{"compound": "Ni at the Σ3 (112) coherent twin (symmetric tilt about [1-10]) in bcc Mo", "system": "replacing Mo, 2.74 solute atoms per nm²", "method": "r2SCAN + Landauer transport", "remark": "this method missed its lab check on pure metals' clean boundaries; may not be converged", "specific resistance added to the clean boundary's [fΩ m²]": 0.104, "specific resistance [fΩ m²]": 0.765, "mean electron reflection probability [%]": 47.8, "Landauer conductance per area [×10¹⁵ S/m²]": 0.6255}
{"compound": "adsorbate-free Ir (111) facet", "system": "C atom (bonded to 3 H and Al) of intact adsorbed AlMe2Cl, at a coverage of 0.98/nm²", "method": "PBEsol ΔSCF on r2SCAN+rVV10 geometries", "remark": "not checked against measurements; partly dissociated, with a bond stretched by over 18%", "core-level C 1s binding-energy shift (relative to C bonded to 3 H and Al in gaseous AlMe2Cl, after adding the adsorbate-free surface's work function) [eV]": -1.39}
{"compound": "In-doped zinc-blende AlN (4.17% of cations replaced)", "system": "fully relaxed, single Al46In2N48 SQS", "method": "r2SCAN+rVV10", "effective coordination number of Al": 4.0, "mean bond length of Al [Å]": 1.893, "effective coordination number of In": 4.0, "mean bond length of In [Å]": 2.104, "effective coordination number of N": 3.9, "mean bond length of N [Å]": 1.897}
{"compound": "gas-phase reaction CH3CH(CH3)CH(CH3)CH3 → CH3C(CH3)C(CH3)CH3 + H2", "method": "PBE0-D3(BJ)", "remark": "not checked against measurements", "reaction enthalpy at 298 K [kJ/mol]": 119.9, "reaction entropy at 298 K and 1 bar [J/(mol K)]": 131}
{"compound": "amorphous SiO2 surface bearing 4.1 OH per square nanometre", "system": "etch step (*O)3Si(OH) + HI(g) → (*O)3SiI + H2O(g) (HI replacing OH), site with one Si atom initially bonded to four O atoms (1.59, 1.61, 1.64, 1.65 Å), 1.45 nm² surface cell", "method": "r2SCAN+rVV10", "remark": "one patch of a glass that a learned potential made; one site of one small amorphous model; the surface is metastable, as it has a lower form", "Bader charge of the reacting Si atom at the transition state [e]": 3.06, "Bader charge of the reacting O atom at the transition state [e]": -1.22, "Bader charge of the reacting I atom at the transition state [e]": -0.54, "Bader charge of the reacting H atom at the transition state [e]": 0.60}
{"compound": "gaseous AsI3", "system": "name: arsenic triiodide", "method": "B2GP-PLYP-D3(BJ)//ωB97X-D3(BJ)", "remark": "not checked against measurements; probably a little low, as the bonds to iodine come out too short", "vertical electron affinity [eV]": 1.23, "anion vertical detachment energy [eV]": 3.19}
{"compound": "4H-SiC", "system": "Pt_Si, at the h site of Si, total magnetic moment 1 μ_B for q = +1 and 2 μ_B for q = 0", "method": "HSE06", "remark": "the spin is unsure", "transition level above valence band (+1/0) [eV]": 1.13, "transition level below conduction band (+1/0) [eV]": 2.01}
{"compound": "a-InGaZnO4 model prepared by cooling at 270 K/ps", "system": "O atom (bonded to 3 In; 4.00 Å from the defect) at an O vacancy (charge +2; the missing O was bonded to 1 In, 1 Ga and 2 Zn; nearest metals Ga at 2.2 Å, In at 2.4 Å, Zn at 2.7 Å, Zn at 2.9 Å and Ga at 3.3 Å)", "method": "HSE06 on r2SCAN geometries", "remark": "such values missed their lab check; a learned potential made the glass", "quadrupole coupling C_Q of ¹⁷O [MHz]": 4.05}
{"compound": "CH3CH2C(ads) on Si-terminated TiSi2(111), C54 phase", "method": "rev-vdW-DF2", "shortest bond from adsorbate C to surface Si [Å]": 1.89, "shortest bond from adsorbate C to surface Ti [Å]": 2.25, "longest C-C bond length within the adsorbate [Å]": 1.55, "longest C-H bond length within the adsorbate [Å]": 1.11}
{"compound": "vapor-phase elimination of atomic Br from TaCl2Br2 to give TaCl2Br", "method": "r2SCAN-D4//ωB97X-D3(BJ)", "remark": "not checked against measurements; a ground state's spin is unsure", "bond dissociation energy at 0 K [eV]": 3.91}
{"compound": "cubic diamond (C)", "system": "H_i, charge -1, D3d symmetry, local vibrational mode: the 2nd highest of 2, a bend or wag of H across its bonds to C and C, 2-fold degenerate", "method": "r²SCAN", "harmonic wavenumber [cm-1]": 1505, "harmonic wavenumber (from the fewer displacements used to compare functionals) [cm-1]": 1507}
{"compound": "amorphous HfO2 on monolayer WSe2", "system": "Se atom (bonded to 3 W at 2.51 to 2.53 Å and 1 Hf at 3.33 Å; 1.6 Å into the monolayer WSe2 from the interface) in a stack", "method": "HSE06 on HSE06+D3(BJ) geometries", "remark": "one small model of the interface", "intrinsic-atomic-orbital (IAO) charge of Se (ground state) [e]": -0.15}
{"compound": "gaseous MoCl3(OtBu)⁻", "system": "quartet, anion of: (tert-butoxo)trichloromolybdenum", "method": "ωB97X-D3(BJ)", "highest Hirshfeld spin population on one Cl atom": 0.14, "Hirshfeld spin population on the tert-butoxo ligand": 0.14}
{"compound": "amorphous ternary oxide containing gallium and zinc in a mole ratio of 2 to 1", "system": "O atom (bonded to 2 Ga and 1 Zn; 3.94 Å from the defect) at an O vacancy holding one H (charge -1; as H on metal; the missing O was bonded to 3 Ga; nearest metals Ga at 1.4 Å, Ga at 1.6 Å, Ga at 2.2 Å, Ga at 3.4 Å and Zn at 3.4 Å)", "method": "HSE06 on r2SCAN geometries", "remark": "such values missed their lab check; a learned potential made the glass; metals trap two of the electrons, and in HSE06 such forms are almost never as stable as charge +1; the sign means little, as η is near 1", "quadrupole coupling C_Q of ¹⁷O [MHz]": 4.17}
{"compound": "bare (110) face of tungsten", "system": "reaction Mo(C6H6)2 → C12H11Mo* + H* (by C-H scission) at a full inhibitor layer of acetic acid (bound by AcOH → C2H3O2* + ½ H2; 7.4 per nm²), less one molecule per cell,, at a gas pressure of 10 Pa, in a 1.48 nm² simulation cell", "method": "transition-state theory on r2SCAN+rVV10", "remark": "not checked against measurements; a higher saddle may lie on the way; a lower path may exist; a product has no bond to the surface, and might desorb; a spectator ligand has slipped on or left its metal; a structure isn't fully relaxed; with estimated vibrations", "log10 of the net rate per site in s⁻¹, ignoring competing reactions (150 °C)": -44.9, "log10 of the net rate per site in s⁻¹, ignoring competing reactions (250 °C)": -36.5, "log10 of the net rate per site in s⁻¹, ignoring competing reactions (350 °C)": -30.7}
{"compound": "surface reaction CH3N(a) → CH2N(a) + H(a) on the Si termination of hexagonal MoSi2(10-11)", "method": "harmonic transition-state theory on r2SCAN+rVV10//rev-vdW-DF2", "remark": "the same calculation in rev-vdW-DF2 missed its lab check on barriers", "log10 of the forward rate constant in s⁻¹ (200 °C)": 5.3, "log10 of the forward rate constant in s⁻¹ (300 °C)": 6.7, "log10 of the forward rate constant in s⁻¹ (400 °C)": 7.6, "log10 of the backward rate constant in s⁻¹ (300 °C, per site at unit coverages)": 7.4}
{"compound": "gas-phase dissociative electron attachment e⁻ + InMe2(NEtMe) → InMe(NEtMe)⁻ + CH3", "method": "PBE0-D3(BJ)//ωB97X-D3(BJ)", "remark": "not checked against measurements", "thermochemical threshold energy at 0 K [eV]": 1.10}
{"compound": "TiO2 (anatase, 16 f.u.) with Ti partially replaced by 1 Al and 1 V", "system": "lowest in energy of the arrangements tried, cell shape and volume relaxed, space group P1, parent anatase cell axes with a ≤ b", "method": "PBEsol on r2SCAN+rVV10 geometries", "remark": "not checked against measurements", "mean Born effective charge of Al along a [e]": 3.64, "mean Born effective charge of Al along b [e]": 3.53, "mean Born effective charge of Al along c [e]": 3.69, "mean Born effective charge of O along a [e]": -3.15, "mean Born effective charge of O along b [e]": -3.11, "mean Born effective charge of O along c [e]": -2.79}
{"compound": "Lu4PdGa12", "space_group": "Im-3m", "system": "r2SCAN structure", "method": "r2SCAN+SOC + Boltzmann transport with a constant mean free path", "remark": "the same calculation in r2SCAN missed its lab check", "ordinary weak-field Hall coefficient at 295 K (negative if electron-like) [×10⁻¹⁰ m³/C]": 2.63}
{"compound": "bare Pt(111) versus amorphous SiO2 with 4.1 OH per nm²", "system": "initial uptake of tricarbonyl(trimethylenemethane)ruthenium after the inhibitor trimethoxy(propyl)silane (100 Pa; a full layer wherever it stays), precursor at 10 Pa", "method": "transition-state theory on r2SCAN+rVV10 (no better than guessing on published processes)", "remark": "this method missed its lab check on sticking probabilities; first steps on ideal surfaces, not a film's selectivity; one patch of a glass that a learned potential made; the limits are for a further step that takes 1 s or no time; the reference surface relaxed to a lower form; the slab has a lower form; this approach missed its lab check on selectivity; uptake on Pt(111) is rough", "lower limit of log10 of the uptake rate on Pt(111) over that on SiO2 (150 °C)": 1.0, "lower limit of log10 of the uptake rate on Pt(111) over that on SiO2 (250 °C)": -1.4, "lower limit of log10 of the uptake rate on Pt(111) over that on SiO2 (350 °C)": -3.1, "upper limit of log10 of the uptake rate on Pt(111) over that on SiO2 (150 °C)": 7.0, "upper limit of log10 of the uptake rate on Pt(111) over that on SiO2 (250 °C)": 7.2, "upper limit of log10 of the uptake rate on Pt(111) over that on SiO2 (350 °C)": 8.1}
{"compound": "gas-phase dissociation SnH2(py) → SnH2 + pyridine", "system": "py: pyridine", "method": "ωB97M-V//ωB97X-D3(BJ)", "remark": "not checked against measurements", "bond dissociation energy at 0 K [eV]": 0.91}
{"compound": "F-substituted α-Al2O3(0001) (initially bare, 10.2 O replaced per nm², 2 F per replaced O)", "system": "reaction O(surface) + F2(g) → 2 F(surface) + 1/2 O2(g), A = 1.37 nm² per surface cell", "method": "HSE06//r2SCAN+rVV10", "remark": "not checked against measurements; a rebuilt layer, which a real surface needn't reach", "mean reaction energy (from zero up to this coverage) [eV]": -5.10}
{"compound": "gaseous BH2(CO)⁺", "system": "singlet, cation of: carbonyldihydridoboron", "method": "ωB97X-D3(BJ)", "B-H distance (center to ligand) [Å]": 1.181, "B-C distance [Å]": 1.640, "C-B-H angle [degrees]": 114, "H-B-H angle [degrees]": 133}
{"compound": "gaseous Si(O)Me", "system": "name: methyloxosilicon", "method": "ωB97M-V//ωB97X-D3(BJ)", "Si 3p share of the orbital emptied by vertical ionization [%]": 27, "Si 3s share of the orbital emptied by vertical ionization [%]": 25, "O 2p share of the orbital emptied by vertical ionization [%]": 23, "C 2p share of the orbital emptied by vertical ionization [%]": 13, "share of the orbital emptied by vertical ionization that lies outside the free atoms' occupied shells [%]": 6, "root-mean-square radius of the orbital emptied by vertical ionization [Å]": 1.7}